DFT results

Compound & Symmetry & Theory & Remark & Highest zone-center phonon frequency [cm-1] \\
\hline
tetragonal TiTaC$_2$ & P4/mmm & DFT-PBEsol & without LO-TO splitting & 647 \\
cubic CoCuAl$_2$ & Fm$\bar{3}$m & DFT-PBE & without LO-TO splitting & 310 \\